Computed values

Ge3C (space group P3m1) by AM05 → cell volume per atom 17.3 A^3/atom
α-Sn (space group Fd-3m), +0.5% biaxial strain in the (111) plane by LDA → unit-cell parameter a 6.490 Å, density 5.769 g/cm^3, average nearest-neighbor distance 2.807 Å, shortest Sn–X distance (X in the first shell) 2.807 Å, distance from Sn to its farthest first-shell neighbor 2.812 Å, strain perpendicular to the (111) plane -0.372 % [observed: unstrained Sn (grey tin, Fd-3m): density 5.75 g/cm³ (293 K); unstrained Sn (α (gray tin, diamond cubic), Fd-3m): a = 6.489 Å (298 K)]
YF3 (space group Pnma) by PBE → electron band mass 1.18 m_0
Fe5CoSe6 (space group P-3m1), +0.75% uniaxial strain along [11-20] by PET-OMat-S (machine-learned potential) → cell volume per atom 16.5 A^3/atom
CsTiCl3 (space group P63/mmc) by RPBE → electronic density of states near the Fermi level (within about 0.2 eV) 0.515 states/eV per atom, degree of spin polarisation around EF 87.10 %
ScBN2 (space group P-6m2) by LDA → cell volume per atom 12.5 A^3/atom
InBN2 (space group Cm) by r2SCAN → electron band mass 0.21 m_0
SiSn (space group Cm), +3% biaxial strain in the (001) plane by PBEsol → strain perpendicular to the (001) plane -3.857 %
MgZn2Se3 (space group Imm2), +4.5% uniaxial strain along [001] by PET-OMat-S (machine-learned potential) → cell volume per atom 25.0 A^3/atom
SnO, 2D sheet, +2% uniaxial strain in its plane, at right angles to a shortest lattice vector by PBEsol → ionisation energy 5.45 eV
In2AlN3 (space group Cmc21), -3% uniaxial strain along [010] by RPBE → energy relative to the unstrained structure 7.222 meV per atom, uniaxial stress (tension positive) -5.242 GPa
ordered Sc0.5Al0.5N (space group P3m1), +2.4% uniaxial strain along [11-20] by PBE → unit-cell parameter a 3.348 Å, lattice parameter c 5.144 Å, density 3.278 g/cm^3, average nearest-neighbor distance 1.951 Å, shortest Sc–X distance (X in the first shell) 2.035 Å, distance from Sc to its farthest first-shell neighbor 2.168 Å